First-principles data

With GGA-PBE, we obtain for In replacing Ga (site 4 of 4) in Ga2BP3 [Pm, No. 6] (1 in 8) a substitution energy of 1.17 eV.

With GGA-PBE, we obtain for Cs4SnPb3I12 [Pm] a volume of 48.2 Å³ per atom.

With GGA-PBEsol, we obtain for Pb3Zn [Pm-3m, No. 221] (remark: doubtful) a density of states within about 0.4 eV of the Fermi level of 0.512 states/eV per atom.

Calculations on Sb substituting for S in BeCdSSe [R3m] (1 in 7) with TPSS yield a net spin moment of the cell of 0.999 μB and a largest spin moment on one atom of 0.219 μB.

With PBEsol+D3, we obtain for the (11-20) surface of Cd2PI [P3m1] (6.5 Å film) an ionization energy of 5.41 eV.

With HSE06@PBE, we obtain for a freestanding sheet of SiSSe a computed band gap of 1.38 eV.

With PBE+D3, we obtain for a neutral vacant As site (site 3 of 5) in AlGa4As5 [Cm, No. 8] (30-atom cell, from the pure elements) (remark: doubtful: it includes the strain energy of another functional's geometry) a formation energy of 3.64 eV.

Calculations on Cd2SeTe (11-20) [P3m1, No. 156] (4.5 Å film) with HSE06 hybrid DFT yield an ionization energy of 6.27 eV.

Calculations on K replacing Ba in Ba2H3NO6 [P-62m, No. 189] (1 in 4) with GGA-PBEsol yield a net spin moment of the cell of 0.998 μB and a largest spin moment on one atom of 0.124 μB.

Calculations on the (001) surface of B-Ta2O5 [C2/c] (5.4 Å film) with GGA-PBEsol yield an ionization energy of 7.52 eV.

With r2SCAN meta-GGA, we obtain for SnO2 (0001) [P3_121, No. 152] (10.4 Å film) (remark: doubtful: it includes the strain energy of another functional's geometry) a surface energy of 0.71 J/m².

Calculations on the (001) surface of Ta2NbGe6 [C222] (6.8 Å film) with DFT-LDA yield a work function of 4.64 eV.

Calculations on P substituting for C in NbMoCN [P3m1] (1 in 9) with optB88-vdW yield a density of states within about 0.4 eV of the Fermi level of 0.319 states/eV per atom.

With GGA-PBE, we obtain for NbTiC2 (10-10) [R-3m, No. 166] (5.4 Å film) a work function of 4.01 eV.

Calculations on a neutral vacant O site in OsNaBa2O6 [Fm-3m, No. 225] (30-atom cell) with r2SCAN meta-GGA (remark: doubtful) yield a density of states within about 0.4 eV of the Fermi level of 0.291 states/eV per atom and a spin polarisation near the Fermi level of 91.68 %.

With GGA-PBE, we obtain for Si replacing In in 3R-InCuO2 (1 in 7) (remark: doubtful) a substitution energy of -1.52 eV.